SnAlSrH in P3m1 by r²SCAN → volume per atom 22.4 Å³/atom
InKRb₂I₂Br₂ in P2/m by GGA-PBEsol → volume per atom 41.5 Å³/atom